When TiTaC2 in R-3m is calculated with DFT (r2SCAN), the modulus of rigidity (G) is 223 GPa and the Young's modulus E is 536 GPa.